DFT results

DFT (r2SCAN) run on YCoNiB2 [I-4m2, #119] finished: interband ε2 (0.5 eV) = 19, interband ε2 (0.75 eV) = 29, interband ε2 (1 eV) = 37, interband ε2 (1.25 eV) = 23, interband ε2 (1.5 eV) = 15, interband ε2 (2 eV) = 16
r2SCAN+U run on Sm3Fe5O12 [Ia-3d, #230] finished: effective density of valence states at 300 K = 7.1e+19 per cm³, distance to the next valence band of its spin = 0.00 eV, distance to the valence top of the other spin = 0.15 eV
DFT (r2SCAN) run on NaDyS2 [R-3m, #166] finished: hole mass (in the ab plane) = 0.79 m_e, hole mass (along c) = 2.5 m_e
DFT (r2SCAN) run on YbNi2Si2 [I4/mmm, #139] finished: field gradient Vzz (Ni) = -0.47 ×10²¹ V/m², field gradient's asymmetry (Ni) = 0.00, quadrupole coupling size (Ni) = 1.84 MHz, highest NQR line (Ni) = 0.919 MHz, field gradient Vzz (Si) = 2.09 ×10²¹ V/m², field gradient's asymmetry (Si) = 0.00